Neutral lithium in an interstitial position (Li_i) in In2Al3As4Sb (space group I-4m2) (30-atom cell) was studied in DFT-HSE06, where its computed largest Eg near the Fermi energy equals 1.306 eV and its computed HOMO-LUMO energy gap ΔEHL equals 0.000 eV.

Se substituting for O in Sn2OF5 (space group C2/m) (1 in 4) was studied in DFT (LDA), where its computed largest Eg near the Fermi energy equals 2.101 eV and its computed HOMO-LUMO energy gap ΔEHL equals 2.101 eV.